Simulation summary

When inward hopping of H at the Si termination of CoSi2(111) (adsorbed hydrogen at 10.1 atoms per nm² (5 per cell), only the most loosely bound atom leaving the adlayer, from its most favorable surface site to its most favorable site at most 2.58 Å below the surface) is calculated with r2SCAN+rVV10 on rescaled rev-vdW-DF2 geometries (remark: not checked against measurements; the thin clean slab is slightly more stable with its upper planes slid; the saddle leads to a state with another adatom moved), the overall ΔE‡ (no ZPE correction) is 1.91 eV.
We ran ωB97M-V//ωB97X-D3(BJ) on the gas-phase oxidative addition of HI to Ni(PF3)3 to form NiHI(PF3)3 and found that its κ_Eck at 100 °C for the highest-lying TS is 1, its κ_Eck at 200 °C for the highest-lying TS is 1, its κ_Eck at 300 °C for the highest-lying TS is 1 and its κ_Eck at 400 °C for the highest-lying TS is 1.